Calculated properties

[DFT-HSE06] Cd₂HgO₃ (space group R-3m, rhombohedral), Cd self-interstitial (remark: further charges may be stable): (1+/2+) double donor level above the valence band = 1.24 eV, (1+/2+) double donor level below the conduction band = 0.07 eV, (0/1+) donor level above the valence band = 1.30 eV, (0/1+) donor level below the conduction band = 0.02 eV
[DFT-HSE06] 2H-WSe₂, W-site vacancy neighboring a Se-site vacancy: net spin moment at charge 0 = 0 μB